Simulation summary

r2SCAN+rVV10 with HSE06 band edges run on zircon-type HfSiO4(110) grown on tetragonal TeO2(101) finished: barrier height for holes going from the film to the substrate = -1.66 eV, barrier height for electrons going from the substrate to the film = 1.50 eV
r2SCAN+rVV10 with HSE06 band edges run on Pbam Pb3O4(110) on P63/mmc WSe2(0001) finished: barrier height for holes going from the film to the substrate = -0.37 eV, barrier height for electrons going from the substrate to the film = -0.05 eV